Crystal, System, Functional, Remark, 0 K dissociation energy [eV]
gas-phase dissociation Mo(CNMe)⁺ → Mo⁺ + CNMe, CNMe: methyl isocyanide, ωB97M-V//ωB97X-D3(BJ), not checked against measurements, 2.28
gas-phase unimolecular decomposition of the RhOBr2 cation to RhOBr + Br⁺, -, ωB97M-V//ωB97X-D3(BJ), not checked against measurements, 3.69